DFT results

| formula | space group | system | functional | substitution energy [eV] |
|---|---|---|---|---|
| Sr5Ga2Al3Sn | P-6m2, hexagonal | Zn(Ga) defect, 1 out of 6 | PBEsol | 0.6 |